DFT results

[harmonic transition-state theory on RPBE//rev-vdW-DF2] dissociation of adsorbed Ni(CH2CHCH2)2 into adsorbed Ni(CH2CHCH2) and CH2CHCH2 on mixed Al/Ni-terminated NiAl(110) precovered with 12.8 aluminum atoms per nm², periodic surface cell of 0.94 square nanometres (remark: the surface itself rearranges; may be too fast, as any rise to the separated fragments isn't counted): log10 of the reactive sticking probability at 300 °C = 0.0
[r2SCAN+rVV10//rev-vdW-DF2] the reaction HCHO* → CH2* + O* on Rh(111) precovered with 2.5 Me-amd per nm², 1.57 nm² cell, Me-amd: N,N'-dimethylacetamidinate (remark: not checked against measurements; the slab's lower magnetic state isn't used): energy of reaction with all species adsorbed separately = -0.31 eV
[r2SCAN on HSE06 geometries] gallium arsenide (GaAs), complex of a vacant Ga site and Te on the As site, -1 charge state, S = 1/2, symmetry close to Cs (remark: sensitive to the k-mesh): net spin magnetization summed over all As sites = 0.86 electrons, net spin magnetization summed over all Ga sites = 0.13 electrons, net spin magnetization summed over all Te sites = 0.01 electrons
[r2SCAN ΔSCF on r2SCAN+rVV10 geometries] clean, distorted cubic TaN(100) surface, Cl atom (bonded to Ta, and to Ta of the surface; one of 4 alike) of intact adsorbed TaCl5, adsorption density 0.65 nm⁻² (remark: its lab check passed, but had no case like this; the thin slab distorts; the surface is metastable, as it has a lower form; the slab is probably too thin, so it may be 0.4 eV off): Cl 2p3/2 binding energy (referenced to the Fermi level, calibrated to one measured line) = 199.42 eV